Calculated properties

At the MACE-MPA-0+D3(BJ) (machine-learned potential) level, a freestanding sheet of BiSbSe2Te (bilayer, 180° twist, Se on top of Se) shows a binding energy per unit area between the two layers of 0.203 J/m^2.